Computed values

a-InGaZnO4 cooled at a rate of 3 × 10¹² K/s, O atom (neighbours Ga at 1.84 Å (which has 4 O), Ga at 1.86 Å (4 O), In at 2.19 Å (5 O)), defect-free, quenched sample 2, 1 eV broadening, energy scale calibrated to ZnO's measured peak / r²SCAN with a full core hole (remark: such values missed their lab check; a learned potential made the glass) / photon energy at which the O K-edge absorption cross section first reaches 0.25 Mb 532.40 eV / O K-edge XAS intensity-weighted average energy (IWAE, 528–548 eV) 538.58 eV / 1st peak energy in O K-XANES (of 3 peaks) 534.3 eV / position of the 2nd of 3 oxygen K-edge absorption peaks 544.5 eV / energy of the 3rd of 3 peaks in the O K-edge XAS spectrum 547.2 eV